{"formula": "cubic Y2O3", "sg": "Ia-3", "case": "Al on Y's site next to N on O's site, charge 0, spin 1/2, on the Y site with 6 O at a mean 2.28 Å, about C1 symmetry, nucleus: Y with 5 O at 2.23 to 2.34 Å and 1 N at 2.46 Å, 2.46 Å from the atom with the most spin", "xc": "r2SCAN on HSE06 geometries", "remark": "the isotropic part lacks core polarization", "isotropic hyperfine constant a of yttrium-89 [MHz]": 7.26, "anisotropic ⁸⁹Y hyperfine parameter b (A∥ = a + 2b) [MHz]": -0.26}